Calculated properties

Crystal, Symmetry, Case, Theory, Remark, Conduction-band effective mass [m₀]
Mo₃S₅Se, R3, -, rMS-RPBEl, -, 0.68
HfSi3C4, Amm2, -, DFT (LDA), -, 0.44
C₆H₃Cl₃, C2/c, pressure: 1 GPa, HSE06+D3, -, 3.35
C2H12Ga2N2, P21/c, at 2 GPa, HSE06+D3(BJ), -, 1.49
MgLa2O4, Cmce, on the lattice of MgIn2O4, DFT-PBEsol, -, 0.81
Na2ZnTiTe4, I-4, -, DFT-r2SCAN, -, 0.69
ZnBAsO5, P3121, -, DFT-PBEsol, -, 0.33
Li₂SnBr₆, P3̄1m, -, rev-vdW-DF2, -, 0.43
ordered Li₄Sn₀.₅Ge₀.₅O₄, Amm2, -, mBJ, -, 0.78
thortveitite-type In₂Si₂O₇, -, [001] axis strained uniaxially by -0.8%, DFT-PBEsol, -, 0.35
Ag₂MgSiO₄, I4̄, pressure: 6 GPa, TASK, -, 0.43
AgCNS, C2/c, sheared by +2.25% between the [100] and [010] axes, DFT-PBEsol, doubtful: it relaxed to a cell whose proportions differ from the given one's by over 8%, 0.58